Calculated properties

We ran r2SCAN+rVV10 on the reaction C3H9OSi* + H2 → C3H10OSi + H* at a full inhibitor layer of chlorotrimethylsilane (bound by SiMe3Cl + H* → SiC3H9* + HCl; 2.7 per nm²) on a-Al2O3 with a surface OH coverage of 7.2 per nm² (1.11 nm² supercell) (remark: one patch of a glass that a learned potential made; the slab has a lower form) and found that its Bader charge of the reacting Al atom at the transition state is 2.59 e and its Bader charge of the reacting O atom at the transition state is -1.53 e.